First-principles data

When an O atom (bonded to 3 In at 2.05 to 2.14 Å) in non-crystalline In-Ga oxide of metal composition In:Ga = 1:1 (defect-free, quenched sample 8) is calculated with HSE06 on r²SCAN geometries (remark: such values missed their lab check; a learned potential made the glass), the ¹⁷O quadrupolar coupling constant C_Q is 5.57 MHz.
When an O atom (bonded to 3 Ga; 2.63 Å from the defect) at interstitial H (charge -1; as H on metal; nearest metals Ga at 1.6 Å, Ga at 2.3 Å, Ga at 2.8 Å, Ga at 2.9 Å and Zn at 3.0 Å) in non-crystalline Ga-Zn oxide of metal composition Ga:Zn = 5:1 is calculated with LAK on r²SCAN geometries (remark: such values missed their lab check; a learned potential made the glass; usually not the lowest form at this charge), the ¹⁷O quadrupolar coupling constant C_Q is 4.19 MHz.
We ran LAK on r²SCAN geometries on an O atom (bonded to 2 Ga and 1 Zn; 3.07 Å from the defect) at an O vacancy (charge 0; the missing O was bonded to 1 In, 1 Ga and 1 Zn; nearest metals Zn at 1.5 Å, In at 1.6 Å, Ga at 2.6 Å, Ga at 3.3 Å and In at 3.7 Å) in amorphous phase of InGaZnO4 (3 K/ps quench) (remark: such values missed their lab check; a learned potential made the glass) and found that its ¹⁷O quadrupolar coupling constant C_Q is -4.76 MHz.
When an O atom (bonded to 2 Ga and 1 Zn at 1.81 to 1.95 Å) in In-Ga-Zn oxide (amorphous, 3:2:1 metal atomic ratio) (defect-free, quenched sample 7) is calculated with r2SCAN (remark: such values missed their lab check; a learned potential made the glass), the ¹⁷O quadrupolar coupling constant C_Q is 4.80 MHz and the quadrupole asymmetry parameter η is 0.29.
When an O atom (bonded to 1 Ga and 3 Zn; 2.92 Å from the defect) at an O vacancy with one H 2.2 Å away (charge -1; as H on metal; the missing O was bonded to 1 Ga and 3 Zn; the metals nearest to the vacant site are Ga at 1.5 Å, Zn at 1.7 Å, Zn at 1.8 Å, Zn at 2.0 Å and Ga at 3.3 Å) in non-crystalline Ga-Zn oxide of metal composition Ga:Zn = 1:1 is calculated with r2SCAN (remark: such values missed their lab check; a learned potential made the glass; metals trap two of the electrons), the ¹⁷O quadrupolar coupling constant C_Q is 2.20 MHz and the quadrupole asymmetry parameter η is 0.34.
We ran r2SCAN on an O atom (bonded to 2 In and 1 Ga; 1.83 Å from the defect) at interstitial H (charge +1; as a hydroxyl; nearest metals In at 2.5 Å, In at 2.6 Å, Ga at 2.6 Å, In at 3.0 Å and In at 3.3 Å) in non-crystalline In-Ga oxide of metal composition In:Ga = 2:1 (remark: such values missed their lab check; a learned potential made the glass) and found that its ¹⁷O quadrupolar coupling constant C_Q is -3.14 MHz and its quadrupole asymmetry parameter η is 0.85.
When an O atom (of a hydroxyl; neighbours Zn at 1.89 Å (which has 4 O), Zn at 1.97 Å (5 O); H at 0.968 Å; 0.97 Å from the defect) at interstitial H (charge -1; as a hydroxyl; nearest metals Zn at 2.4 Å, Zn at 2.5 Å, Ga at 2.9 Å, Ga at 3.2 Å and In at 3.3 Å) in In-Ga-Zn oxide (amorphous, 3:1:2 metal atomic ratio) is calculated with HSE06 on r²SCAN geometries (remark: such values missed their lab check; a learned potential made the glass; it may ionize in a larger cell; metals trap two of the electrons, and in HSE06 such forms are almost never as stable as charge +1; includes a lasting rearrangement of the glass; the sign means little, as η is near 1), the ¹⁷O quadrupolar coupling constant C_Q is 6.98 MHz and the quadrupole asymmetry parameter η is 0.93.
When an O atom (bonded to 2 In and 2 Zn; 3.58 Å from the defect) at an O vacancy (charge +2; the missing O was bonded to 1 In and 3 Zn; nearest metals In at 1.9 Å, Zn at 2.2 Å, Zn at 2.6 Å, Zn at 3.0 Å and Zn at 3.3 Å) in non-crystalline In-Zn oxide of metal composition In:Zn = 1:1 is calculated with r2SCAN (remark: such values missed their lab check; a learned potential made the glass; includes a lasting rearrangement of the glass), the ¹⁷O quadrupolar coupling constant C_Q is 2.95 MHz and the quadrupole asymmetry parameter η is 0.43.
When an O atom (bonded to 2 Ga and 1 Zn; 3.92 Å from the defect) at interstitial H (charge +1; as a hydroxyl; nearest metals Ga at 2.5 Å, Zn at 2.6 Å, Zn at 2.7 Å, Ga at 2.8 Å and Zn at 3.0 Å) in non-crystalline Ga-Zn oxide of metal composition Ga:Zn = 1:2 is calculated with HSE06 on r²SCAN geometries (remark: such values missed their lab check; a learned potential made the glass; includes a lasting rearrangement of the glass; the sign means little, as η is near 1), the ¹⁷O quadrupolar coupling constant C_Q is 4.91 MHz.
When an O atom (bonded to 1 Ga and 3 Zn at 1.84 to 2.11 Å) in non-crystalline Ga-Zn oxide of metal composition Ga:Zn = 1:5 (defect-free, quenched sample 3) is calculated with r2SCAN (remark: such values missed their lab check; a learned potential made the glass), the ¹⁷O quadrupolar coupling constant C_Q is 2.40 MHz and the quadrupole asymmetry parameter η is 0.69.
We ran LAK on r²SCAN geometries on an O atom (bonded to 3 Ga; 3.53 Å from the defect) at interstitial H (charge +1; as a hydroxyl; nearest metals Zn at 2.3 Å, Ga at 2.4 Å, Ga at 2.9 Å, Zn at 3.0 Å and Ga at 3.1 Å) in non-crystalline Ga-Zn oxide of metal composition Ga:Zn = 2:1 (remark: such values missed their lab check; a learned potential made the glass; includes a lasting rearrangement of the glass) and found that its ¹⁷O quadrupolar coupling constant C_Q is 6.50 MHz.
We ran HSE06 on r²SCAN geometries on an O atom (bonded to 1 In and 2 Ga; 1.91 Å from the defect) at interstitial H (charge -1; as a hydroxyl; nearest metals Ga at 2.5 Å, Ga at 2.6 Å, In at 2.8 Å, Ga at 2.8 Å and Ga at 3.6 Å) in In-Ga-Zn oxide (amorphous, 1:4:1 metal atomic ratio) (remark: such values missed their lab check; a learned potential made the glass; metals trap two of the electrons, and in HSE06 such forms are almost never as stable as charge +1; the sign means little, as η is near 1) and found that its ¹⁷O quadrupolar coupling constant C_Q is 4.17 MHz.
When an O atom (bonded to 3 In; 2.97 Å from the defect) at an O vacancy (charge 0; the missing O was bonded to 3 In and 1 Zn; nearest metals Zn at 1.8 Å, In at 1.8 Å, In at 2.5 Å, In at 2.7 Å and Zn at 3.8 Å) in non-crystalline In-Zn oxide of metal composition In:Zn = 2:1 is calculated with HSE06 on r²SCAN geometries (remark: such values missed their lab check; a learned potential made the glass), the ¹⁷O quadrupolar coupling constant C_Q is 3.97 MHz.
We ran HSE06 on r²SCAN geometries on an O atom (bonded to 2 Ga and 1 Zn; 3.36 Å from the defect) at interstitial H (charge -1; as a hydroxyl; nearest metals Zn at 2.3 Å, Zn at 2.3 Å, Zn at 2.5 Å, Zn at 2.6 Å and Zn at 2.8 Å) in In-Ga-Zn oxide (amorphous, 2:1:3 metal atomic ratio) (remark: such values missed their lab check; a learned potential made the glass; metals trap two of the electrons, and in HSE06 such forms are almost never as stable as charge +1; includes a lasting rearrangement of the glass) and found that its ¹⁷O quadrupolar coupling constant C_Q is 5.09 MHz.
When an O atom (bonded to 1 In, 1 Ga and 2 Zn at 1.90 to 2.14 Å) in In-Ga-Zn oxide (amorphous, 4:1:1 metal atomic ratio) (defect-free, quenched sample 7) is calculated with HSE06 on r²SCAN geometries (remark: such values missed their lab check; a learned potential made the glass), the ¹⁷O quadrupolar coupling constant C_Q is 3.11 MHz.
We ran HSE06 on r²SCAN geometries on an O atom (bonded to 3 In; 3.78 Å from the defect) at interstitial H (charge +1; as a hydroxyl; nearest metals In at 2.4 Å, In at 2.6 Å, Zn at 2.8 Å, In at 2.8 Å and In at 2.8 Å) in non-crystalline In-Zn oxide of metal composition In:Zn = 5:1 (remark: such values missed their lab check; a learned potential made the glass) and found that its ¹⁷O quadrupolar coupling constant C_Q is 5.64 MHz.